We ran PBE+D3(BJ) on AgScBr4 (P2/m) and found that its hole eff. mass (directional harmonic avg.) is 1.009 m0, its Hill-averaged shear modulus GH is 6.94 GPa, its VRH Young's modulus is 18.30 GPa and its ν (Hill average) is 0.318.